Computed values

crystal  space group  functional  remark  formation energy [eV atom⁻¹]
Ni2TeSe3  R-3m  MACE-MPA-0 (machine-learned potential)  doubtful: it includes the strain energy of another functional's geometry  -0.2
RuBi2  #58  r2SCAN  -  0.1